Relaxed structures from a DFT study of CH3CH2OH adsorbed on Ir(111) precovered with 7.8 Cl per nm²

They can include metastable forms and reference structures, such as a clean host or a free molecule. Learned potentials proposed many of the starting structures, and made any amorphous part.

A slab (C2Cl8H6Ir96O), relaxed in rev-vdW-DF2 with the first 64 atoms held:
113
Lattice="10.9144 0 0 -5.4572 9.4522 0 0 0 30" pbc="T T F"
Ir 1.364 0.788 6
Ir 4.093 0.788 6
Ir 6.822 0.788 6
Ir 9.55 0.788 6
Ir 0 3.151 6
Ir 2.729 3.151 6
Ir 5.457 3.151 6
Ir 8.186 3.151 6
Ir -1.364 5.514 6
Ir 1.364 5.514 6
Ir 4.093 5.514 6
Ir 6.822 5.514 6
Ir -2.729 7.877 6
Ir 0 7.877 6
Ir 2.729 7.877 6
Ir 5.457 7.877 6
Ir 0 0 8.228
Ir 2.729 0 8.228
Ir 5.457 0 8.228
Ir 8.186 0 8.228
Ir -1.364 2.363 8.228
Ir 1.364 2.363 8.228
Ir 4.093 2.363 8.228
Ir 6.822 2.363 8.228
Ir -2.729 4.726 8.228
Ir 0 4.726 8.228
Ir 2.729 4.726 8.228
Ir 5.457 4.726 8.228
Ir -4.093 7.089 8.228
Ir -1.364 7.089 8.228
Ir 1.364 7.089 8.228
Ir 4.093 7.089 8.228
Ir 0 1.575 10.456
Ir 2.729 1.575 10.456
Ir 5.457 1.575 10.456
Ir 8.186 1.575 10.456
Ir -1.364 3.938 10.456
Ir 1.364 3.938 10.456
Ir 4.093 3.938 10.456
Ir 6.822 3.938 10.456
Ir -2.729 6.301 10.456
Ir 0 6.301 10.456
Ir 2.729 6.301 10.456
Ir 5.457 6.301 10.456
Ir -4.093 8.665 10.456
Ir -1.364 8.665 10.456
Ir 1.364 8.665 10.456
Ir 4.093 8.665 10.456
Ir 1.364 0.788 12.684
Ir 4.093 0.788 12.684
Ir 6.822 0.788 12.684
Ir 9.55 0.788 12.684
Ir 0 3.151 12.684
Ir 2.729 3.151 12.684
Ir 5.457 3.151 12.684
Ir 8.186 3.151 12.684
Ir -1.364 5.514 12.684
Ir 1.364 5.514 12.684
Ir 4.093 5.514 12.684
Ir 6.822 5.514 12.684
Ir -2.729 7.877 12.684
Ir 0 7.877 12.684
Ir 2.729 7.877 12.684
Ir 5.457 7.877 12.684
Ir 8.19 0.002 14.86
Ir -1.358 2.362 14.94
Ir 1.363 2.361 14.866
Ir 4.11 2.365 14.877
Ir 6.83 2.366 14.947
Ir -0.004 4.718 14.938
Ir 2.741 4.736 14.879
Ir 1.359 7.085 14.869
Ir 4.1 7.081 14.942
Ir -2.725 9.444 14.906
Ir 0.003 9.445 14.866
Ir 5.455 9.432 14.884
Ir -2.722 4.715 14.981
Ir 5.474 4.729 14.969
Ir -4.08 7.077 14.98
Ir -1.366 7.078 14.972
Ir 2.747 1.572 16.999
Ir 1.376 3.924 17.038
Ir 1.369 8.66 17
Ir 0.021 1.548 17.061
Ir 5.469 1.548 17.069
Ir 8.189 1.554 17.082
Ir 4.11 3.946 17.072
Ir 0.016 6.307 17.105
Ir 2.711 6.319 17.076
Ir -4.089 8.66 17.104
Ir -1.341 8.663 17.107
Ir 4.061 8.661 17.059
Ir -1.317 3.905 17.153
Ir 6.813 3.902 17.164
Ir -2.715 6.317 17.168
Ir 5.434 6.313 17.163
Cl 2.793 3.335 19.021
Cl 8.472 0.242 19.104
Cl 4.793 0.421 19.146
Cl 0.907 0.471 19.125
Cl 1.325 6.451 19.151
O -2.663 6.132 19.277
Cl -0.927 3.658 19.43
Cl 6.653 3.618 19.487
Cl 5.116 6.537 19.462
H 7.613 5.418 19.566
H -1.462 7.536 20.144
H -3.215 7.917 20.209
C -2.463 7.122 20.323
C -2.558 6.445 21.672
H -1.814 5.641 21.764
H 7.352 6.025 21.834
H -2.371 7.189 22.46

A slab (C2Cl8H6Ir96O), relaxed in rev-vdW-DF2 with the first 64 atoms held:
113
Lattice="10.9144 0 0 -5.4572 9.4522 0 0 0 30" pbc="T T F"
Ir 1.364 0.788 6
Ir 4.093 0.788 6
Ir 6.822 0.788 6
Ir 9.55 0.788 6
Ir 0 3.151 6
Ir 2.729 3.151 6
Ir 5.457 3.151 6
Ir 8.186 3.151 6
Ir -1.364 5.514 6
Ir 1.364 5.514 6
Ir 4.093 5.514 6
Ir 6.822 5.514 6
Ir -2.729 7.877 6
Ir 0 7.877 6
Ir 2.729 7.877 6
Ir 5.457 7.877 6
Ir 0 0 8.228
Ir 2.729 0 8.228
Ir 5.457 0 8.228
Ir 8.186 0 8.228
Ir -1.364 2.363 8.228
Ir 1.364 2.363 8.228
Ir 4.093 2.363 8.228
Ir 6.822 2.363 8.228
Ir -2.729 4.726 8.228
Ir 0 4.726 8.228
Ir 2.729 4.726 8.228
Ir 5.457 4.726 8.228
Ir -4.093 7.089 8.228
Ir -1.364 7.089 8.228
Ir 1.364 7.089 8.228
Ir 4.093 7.089 8.228
Ir 0 1.575 10.456
Ir 2.729 1.575 10.456
Ir 5.457 1.575 10.456
Ir 8.186 1.575 10.456
Ir -1.364 3.938 10.456
Ir 1.364 3.938 10.456
Ir 4.093 3.938 10.456
Ir 6.822 3.938 10.456
Ir -2.729 6.301 10.456
Ir 0 6.301 10.456
Ir 2.729 6.301 10.456
Ir 5.457 6.301 10.456
Ir -4.093 8.665 10.456
Ir -1.364 8.665 10.456
Ir 1.364 8.665 10.456
Ir 4.093 8.665 10.456
Ir 1.364 0.788 12.684
Ir 4.093 0.788 12.684
Ir 6.822 0.788 12.684
Ir 9.55 0.788 12.684
Ir 0 3.151 12.684
Ir 2.729 3.151 12.684
Ir 5.457 3.151 12.684
Ir 8.186 3.151 12.684
Ir -1.364 5.514 12.684
Ir 1.364 5.514 12.684
Ir 4.093 5.514 12.684
Ir 6.822 5.514 12.684
Ir -2.729 7.877 12.684
Ir 0 7.877 12.684
Ir 2.729 7.877 12.684
Ir 5.457 7.877 12.684
Ir 5.464 0.005 14.865
Ir -1.361 2.361 14.905
Ir 1.374 2.368 14.865
Ir 4.095 2.37 14.934
Ir -0.009 4.739 14.889
Ir 2.735 4.72 14.941
Ir 1.373 7.084 14.859
Ir -2.719 9.44 14.881
Ir 2.729 9.45 14.87
Ir 5.462 9.434 14.877
Ir 6.823 2.365 14.955
Ir 5.465 4.722 14.993
Ir 8.18 4.717 14.961
Ir -4.084 7.073 14.976
Ir -1.365 7.09 14.952
Ir 4.107 7.077 14.95
Ir 0.005 1.558 17
Ir 2.729 1.585 17.034
Ir 1.374 8.66 16.997
Ir 8.198 1.548 17.086
Ir 5.468 1.555 17.085
Ir -1.343 3.935 17.083
Ir 1.348 3.94 17.071
Ir 0.019 6.329 17.072
Ir 2.721 6.312 17.081
Ir -4.074 8.642 17.08
Ir -1.329 8.666 17.091
Ir 4.077 8.664 17.079
Ir 4.067 3.923 17.158
Ir 6.841 3.898 17.168
Ir -2.701 6.315 17.158
Ir 5.452 6.32 17.174
Cl 1.436 0.713 19.006
Cl 4.917 0.404 19.142
Cl 8.837 0.393 19.143
Cl -0.099 3.743 19.14
Cl 1.404 6.73 19.113
O -2.48 6.092 19.274
Cl 3.652 3.752 19.426
Cl 6.972 3.591 19.5
Cl 5.316 6.653 19.469
H 7.812 5.358 19.566
H -1.392 7.606 20.105
H -3.17 7.813 20.239
C -2.339 7.096 20.317
H -1.499 5.668 21.713
C -2.312 6.407 21.665
H -3.267 5.903 21.873
H -2.145 7.16 22.449

A slab (C2Cl8H6Ir96O), relaxed in rev-vdW-DF2 with the first 64 atoms held:
113
Lattice="10.9144 0 0 -5.4572 9.4522 0 0 0 30" pbc="T T F"
Ir 1.364 0.788 6
Ir 4.093 0.788 6
Ir 6.822 0.788 6
Ir 9.55 0.788 6
Ir 0 3.151 6
Ir 2.729 3.151 6
Ir 5.457 3.151 6
Ir 8.186 3.151 6
Ir -1.364 5.514 6
Ir 1.364 5.514 6
Ir 4.093 5.514 6
Ir 6.822 5.514 6
Ir -2.729 7.877 6
Ir 0 7.877 6
Ir 2.729 7.877 6
Ir 5.457 7.877 6
Ir 0 0 8.228
Ir 2.729 0 8.228
Ir 5.457 0 8.228
Ir 8.186 0 8.228
Ir -1.364 2.363 8.228
Ir 1.364 2.363 8.228
Ir 4.093 2.363 8.228
Ir 6.822 2.363 8.228
Ir -2.729 4.726 8.228
Ir 0 4.726 8.228
Ir 2.729 4.726 8.228
Ir 5.457 4.726 8.228
Ir -4.093 7.089 8.228
Ir -1.364 7.089 8.228
Ir 1.364 7.089 8.228
Ir 4.093 7.089 8.228
Ir 0 1.575 10.456
Ir 2.729 1.575 10.456
Ir 5.457 1.575 10.456
Ir 8.186 1.575 10.456
Ir -1.364 3.938 10.456
Ir 1.364 3.938 10.456
Ir 4.093 3.938 10.456
Ir 6.822 3.938 10.456
Ir -2.729 6.301 10.456
Ir 0 6.301 10.456
Ir 2.729 6.301 10.456
Ir 5.457 6.301 10.456
Ir -4.093 8.665 10.456
Ir -1.364 8.665 10.456
Ir 1.364 8.665 10.456
Ir 4.093 8.665 10.456
Ir 1.364 0.788 12.684
Ir 4.093 0.788 12.684
Ir 6.822 0.788 12.684
Ir 9.55 0.788 12.684
Ir 0 3.151 12.684
Ir 2.729 3.151 12.684
Ir 5.457 3.151 12.684
Ir 8.186 3.151 12.684
Ir -1.364 5.514 12.684
Ir 1.364 5.514 12.684
Ir 4.093 5.514 12.684
Ir 6.822 5.514 12.684
Ir -2.729 7.877 12.684
Ir 0 7.877 12.684
Ir 2.729 7.877 12.684
Ir 5.457 7.877 12.684
Ir 2.736 0.013 14.909
Ir 8.193 0.014 14.908
Ir -1.352 2.353 14.898
Ir 1.358 2.351 14.9
Ir 4.106 2.353 14.9
Ir 6.815 2.352 14.899
Ir -2.722 4.738 14.905
Ir 2.736 4.739 14.908
Ir -1.352 7.079 14.898
Ir 1.358 7.078 14.899
Ir 4.106 7.08 14.899
Ir 6.815 7.077 14.898
Ir 0.004 4.707 14.953
Ir 5.461 4.708 14.953
Ir 0.005 9.433 14.951
Ir 5.462 9.433 14.955
Ir 2.736 1.547 17.066
Ir 5.468 1.547 17.144
Ir 8.195 1.549 17.063
Ir -1.339 3.936 17.078
Ir 1.356 3.935 17.075
Ir 4.12 3.935 17.078
Ir 6.813 3.937 17.075
Ir -2.718 6.276 17.061
Ir 0.013 6.274 17.148
Ir 2.738 6.275 17.062
Ir 5.467 6.275 17.146
Ir -4.102 8.662 17.079
Ir -1.337 8.659 17.08
Ir 1.355 8.662 17.075
Ir 4.119 8.663 17.08
Ir 0.012 1.547 17.15
Cl 2.736 3.185 18.983
Cl 8.185 3.193 18.978
Cl -2.721 7.871 18.96
Cl 2.736 7.91 18.982
Cl 5.474 1.328 19.461
Cl -0.029 1.39 19.488
Cl 0.011 6.056 19.464
Cl 5.463 6.058 19.459
H -4.422 9.289 21.038
H 2.995 0.99 21.072
O -3.709 8.818 21.51
H -1.066 8.43 21.589
C 2.731 0.329 21.918
C -1.502 9.032 22.401
H 2.321 0.965 22.724
H 4.721 0.287 22.753
H -1.764 8.36 23.23

A slab (C2Cl8H6Ir96O), relaxed in rev-vdW-DF2 with the first 64 atoms held:
113
Lattice="10.9144 0 0 -5.4572 9.4522 0 0 0 30" pbc="T T F"
Ir 1.364 0.788 6
Ir 4.093 0.788 6
Ir 6.822 0.788 6
Ir 9.55 0.788 6
Ir 0 3.151 6
Ir 2.729 3.151 6
Ir 5.457 3.151 6
Ir 8.186 3.151 6
Ir -1.364 5.514 6
Ir 1.364 5.514 6
Ir 4.093 5.514 6
Ir 6.822 5.514 6
Ir -2.729 7.877 6
Ir 0 7.877 6
Ir 2.729 7.877 6
Ir 5.457 7.877 6
Ir 0 0 8.228
Ir 2.729 0 8.228
Ir 5.457 0 8.228
Ir 8.186 0 8.228
Ir -1.364 2.363 8.228
Ir 1.364 2.363 8.228
Ir 4.093 2.363 8.228
Ir 6.822 2.363 8.228
Ir -2.729 4.726 8.228
Ir 0 4.726 8.228
Ir 2.729 4.726 8.228
Ir 5.457 4.726 8.228
Ir -4.093 7.089 8.228
Ir -1.364 7.089 8.228
Ir 1.364 7.089 8.228
Ir 4.093 7.089 8.228
Ir 0 1.575 10.456
Ir 2.729 1.575 10.456
Ir 5.457 1.575 10.456
Ir 8.186 1.575 10.456
Ir -1.364 3.938 10.456
Ir 1.364 3.938 10.456
Ir 4.093 3.938 10.456
Ir 6.822 3.938 10.456
Ir -2.729 6.301 10.456
Ir 0 6.301 10.456
Ir 2.729 6.301 10.456
Ir 5.457 6.301 10.456
Ir -4.093 8.665 10.456
Ir -1.364 8.665 10.456
Ir 1.364 8.665 10.456
Ir 4.093 8.665 10.456
Ir 1.364 0.788 12.684
Ir 4.093 0.788 12.684
Ir 6.822 0.788 12.684
Ir 9.55 0.788 12.684
Ir 0 3.151 12.684
Ir 2.729 3.151 12.684
Ir 5.457 3.151 12.684
Ir 8.186 3.151 12.684
Ir -1.364 5.514 12.684
Ir 1.364 5.514 12.684
Ir 4.093 5.514 12.684
Ir 6.822 5.514 12.684
Ir -2.729 7.877 12.684
Ir 0 7.877 12.684
Ir 2.729 7.877 12.684
Ir 5.457 7.877 12.684
Ir 5.464 0.006 14.866
Ir -1.361 2.361 14.905
Ir 1.374 2.368 14.865
Ir 4.095 2.37 14.934
Ir -0.009 4.739 14.89
Ir 2.735 4.721 14.941
Ir 1.373 7.084 14.859
Ir -2.719 9.44 14.881
Ir 2.729 9.45 14.87
Ir 5.461 9.434 14.877
Ir 6.823 2.365 14.955
Ir 5.465 4.722 14.993
Ir 8.18 4.717 14.961
Ir -4.084 7.074 14.975
Ir -1.365 7.091 14.952
Ir 4.107 7.077 14.95
Ir 0.005 1.559 17
Ir 2.729 1.585 17.035
Ir 1.374 8.66 16.998
Ir 8.198 1.548 17.087
Ir 5.467 1.555 17.086
Ir -1.343 3.935 17.083
Ir 1.348 3.94 17.072
Ir 0.019 6.33 17.072
Ir 2.72 6.311 17.081
Ir -4.074 8.641 17.08
Ir -1.33 8.666 17.091
Ir 4.077 8.665 17.08
Ir 4.066 3.923 17.158
Ir 6.841 3.898 17.168
Ir -2.701 6.315 17.157
Ir 5.452 6.32 17.173
Cl 1.429 0.715 19.004
Cl 4.912 0.404 19.143
Cl 8.833 0.393 19.143
Cl -0.096 3.742 19.14
Cl 1.408 6.733 19.113
O -2.47 6.097 19.273
Cl 3.651 3.752 19.426
Cl 6.974 3.596 19.5
Cl 5.322 6.654 19.468
H -3.09 5.361 19.564
H -1.371 7.59 20.128
H -3.146 7.84 20.209
C -2.336 7.104 20.316
H -1.567 5.671 21.745
C -2.365 6.423 21.666
H -3.336 5.938 21.846
H -2.211 7.177 22.451

A slab (C2Cl8H6Ir96O), relaxed in rev-vdW-DF2 with the first 64 atoms held:
113
Lattice="10.9144 0 0 -5.4572 9.4522 0 0 0 30" pbc="T T F"
Ir 1.364 0.788 6
Ir 4.093 0.788 6
Ir 6.822 0.788 6
Ir 9.55 0.788 6
Ir 0 3.151 6
Ir 2.729 3.151 6
Ir 5.457 3.151 6
Ir 8.186 3.151 6
Ir -1.364 5.514 6
Ir 1.364 5.514 6
Ir 4.093 5.514 6
Ir 6.822 5.514 6
Ir -2.729 7.877 6
Ir 0 7.877 6
Ir 2.729 7.877 6
Ir 5.457 7.877 6
Ir 0 0 8.228
Ir 2.729 0 8.228
Ir 5.457 0 8.228
Ir 8.186 0 8.228
Ir -1.364 2.363 8.228
Ir 1.364 2.363 8.228
Ir 4.093 2.363 8.228
Ir 6.822 2.363 8.228
Ir -2.729 4.726 8.228
Ir 0 4.726 8.228
Ir 2.729 4.726 8.228
Ir 5.457 4.726 8.228
Ir -4.093 7.089 8.228
Ir -1.364 7.089 8.228
Ir 1.364 7.089 8.228
Ir 4.093 7.089 8.228
Ir 0 1.575 10.456
Ir 2.729 1.575 10.456
Ir 5.457 1.575 10.456
Ir 8.186 1.575 10.456
Ir -1.364 3.938 10.456
Ir 1.364 3.938 10.456
Ir 4.093 3.938 10.456
Ir 6.822 3.938 10.456
Ir -2.729 6.301 10.456
Ir 0 6.301 10.456
Ir 2.729 6.301 10.456
Ir 5.457 6.301 10.456
Ir -4.093 8.665 10.456
Ir -1.364 8.665 10.456
Ir 1.364 8.665 10.456
Ir 4.093 8.665 10.456
Ir 1.364 0.788 12.684
Ir 4.093 0.788 12.684
Ir 6.822 0.788 12.684
Ir 9.55 0.788 12.684
Ir 0 3.151 12.684
Ir 2.729 3.151 12.684
Ir 5.457 3.151 12.684
Ir 8.186 3.151 12.684
Ir -1.364 5.514 12.684
Ir 1.364 5.514 12.684
Ir 4.093 5.514 12.684
Ir 6.822 5.514 12.684
Ir -2.729 7.877 12.684
Ir 0 7.877 12.684
Ir 2.729 7.877 12.684
Ir 5.457 7.877 12.684
Ir 8.193 0.011 14.9
Ir 1.372 2.374 14.899
Ir 4.085 2.351 14.907
Ir 6.837 2.357 14.898
Ir 0.016 4.72 14.899
Ir 5.464 4.736 14.897
Ir 8.178 4.713 14.907
Ir -1.357 7.101 14.899
Ir 1.357 7.077 14.909
Ir 4.108 7.083 14.9
Ir -2.713 9.447 14.898
Ir 5.449 9.44 14.909
Ir 5.475 0.006 14.952
Ir -1.345 2.369 14.953
Ir 2.747 4.732 14.953
Ir -4.073 7.096 14.952
Ir -0.002 1.585 17.077
Ir 2.757 1.581 17.061
Ir 5.473 1.553 17.078
Ir 8.214 1.58 17.144
Ir -1.348 3.917 17.079
Ir 1.394 3.943 17.147
Ir 4.092 3.947 17.076
Ir 6.849 3.944 17.06
Ir -2.729 6.31 17.074
Ir 0.029 6.308 17.063
Ir 2.746 6.282 17.081
Ir 5.488 6.304 17.142
Ir -4.077 8.643 17.079
Ir -1.334 8.668 17.146
Ir 1.365 8.673 17.076
Ir 4.122 8.67 17.068
Cl 1.359 0.777 18.977
Cl 5.426 3.121 18.979
Cl -1.382 5.494 18.98
Cl 2.706 7.863 18.981
Cl 8.387 1.715 19.455
Cl 1.586 4.059 19.462
Cl 5.735 6.376 19.467
Cl -1.15 8.78 19.462
H 10.279 0.058 20.842
H 4.423 7.221 21.304
H -4.179 8.113 21.708
O 3.97 7.891 21.849
C 4.787 9.066 21.856
H 1.31 0.299 22.401
C -4.719 8.81 22.368
H 9.715 0.331 22.502
H -4.744 8.383 23.38

A slab (Cl8Ir96), relaxed in rev-vdW-DF2 with the first 64 atoms held:
104
Lattice="10.9144 0 0 -5.4572 9.4522 0 0 0 30" pbc="T T F"
Ir 1.364 0.788 6
Ir 4.093 0.788 6
Ir 6.822 0.788 6
Ir 9.55 0.788 6
Ir 0 3.151 6
Ir 2.729 3.151 6
Ir 5.457 3.151 6
Ir 8.186 3.151 6
Ir -1.364 5.514 6
Ir 1.364 5.514 6
Ir 4.093 5.514 6
Ir 6.822 5.514 6
Ir -2.729 7.877 6
Ir 0 7.877 6
Ir 2.729 7.877 6
Ir 5.457 7.877 6
Ir 0 0 8.228
Ir 2.729 0 8.228
Ir 5.457 0 8.228
Ir 8.186 0 8.228
Ir -1.364 2.363 8.228
Ir 1.364 2.363 8.228
Ir 4.093 2.363 8.228
Ir 6.822 2.363 8.228
Ir -2.729 4.726 8.228
Ir 0 4.726 8.228
Ir 2.729 4.726 8.228
Ir 5.457 4.726 8.228
Ir -4.093 7.089 8.228
Ir -1.364 7.089 8.228
Ir 1.364 7.089 8.228
Ir 4.093 7.089 8.228
Ir 0 1.575 10.456
Ir 2.729 1.575 10.456
Ir 5.457 1.575 10.456
Ir 8.186 1.575 10.456
Ir -1.364 3.938 10.456
Ir 1.364 3.938 10.456
Ir 4.093 3.938 10.456
Ir 6.822 3.938 10.456
Ir -2.729 6.301 10.456
Ir 0 6.301 10.456
Ir 2.729 6.301 10.456
Ir 5.457 6.301 10.456
Ir -4.093 8.665 10.456
Ir -1.364 8.665 10.456
Ir 1.364 8.665 10.456
Ir 4.093 8.665 10.456
Ir 1.364 0.788 12.684
Ir 4.093 0.788 12.684
Ir 6.822 0.788 12.684
Ir 9.55 0.788 12.684
Ir 0 3.151 12.684
Ir 2.729 3.151 12.684
Ir 5.457 3.151 12.684
Ir 8.186 3.151 12.684
Ir -1.364 5.514 12.684
Ir 1.364 5.514 12.684
Ir 4.093 5.514 12.684
Ir 6.822 5.514 12.684
Ir -2.729 7.877 12.684
Ir 0 7.877 12.684
Ir 2.729 7.877 12.684
Ir 5.457 7.877 12.684
Ir 5.466 0.002 14.874
Ir 8.187 0.005 14.877
Ir -1.356 2.371 14.944
Ir 1.364 2.367 14.873
Ir 4.101 2.365 14.911
Ir 0.002 4.722 14.944
Ir 2.745 4.741 14.891
Ir -1.357 7.083 14.934
Ir 1.367 7.085 14.858
Ir 4.103 7.089 14.948
Ir 6.816 7.085 14.938
Ir -2.722 9.442 14.881
Ir 5.451 9.442 14.88
Ir 6.825 2.365 14.963
Ir 5.471 4.723 14.973
Ir 8.185 4.704 14.954
Ir 0.019 1.581 17.045
Ir 2.739 1.563 17.007
Ir 1.367 8.654 17.009
Ir 5.464 1.541 17.093
Ir 8.192 1.554 17.099
Ir 1.394 3.937 17.075
Ir 4.091 3.947 17.098
Ir -2.713 6.309 17.081
Ir -0.005 6.31 17.093
Ir 2.716 6.327 17.065
Ir -4.074 8.629 17.076
Ir -1.349 8.641 17.104
Ir 4.076 8.669 17.084
Ir -1.334 3.939 17.161
Ir 6.822 3.919 17.176
Ir 5.468 6.318 17.16
Cl 1.282 0.703 18.997
Cl 4.768 0.363 19.146
Cl 8.773 0.368 19.139
Cl 2.794 3.766 19.13
Cl 1.333 6.792 19.088
Cl 6.629 3.58 19.441
Cl -1.04 3.947 19.449
Cl 5.385 6.609 19.45
